First-principles data

When MoOCl4 adsorbed on amorphous SiO$_{2}$ dried to 1.4 free OH per nm², with strained Si atoms exposed (cell footprint 1.45 nm²) is calculated with transition-state theory on optB88-vdW//r2SCAN+rVV10 (remark: not checked against measurements; one patch of a glass that a learned potential made; the slab has a lower form), the Arrhenius E$_{des}$ for intact molecular desorption at 250 °C is 0.78 eV, the 150 °C rate constant for desorption as the intact molecule, as log10(k/s⁻¹) is 8.1, the 250 °C rate constant for desorption as the intact molecule, as log10(k/s⁻¹) is 10.0, the 350 °C rate constant for desorption as the intact molecule, as log10(k/s⁻¹) is 11.1 and the 450 °C rate constant for desorption as the intact molecule, as log10(k/s⁻¹) is 12.0.